We ran CCSD(T)//ωB97X-D3(BJ) on the gas-phase dissociative ionization e⁻ + NiPr2 → (CH3)2CHNC(CH3)2⁺ + H + 2 e⁻ (parent molecule: diisopropylaminyl radical) (remark: not checked against measurements) and found that its thermochemical threshold at 0 K is 9.41 eV. When the gas-phase silylation Mo(CH2CHCH2)Cp(CO)2 + Si2H6 → Mo(SiH3)Cp(CO)2 + SiH3CH2CHCH2 is calculated with r2SCAN-D4//ωB97X-D3(BJ) (remark: not checked against measurements), the enthalpy change from reactants to products at 298 K is 52.4 kJ mol⁻¹.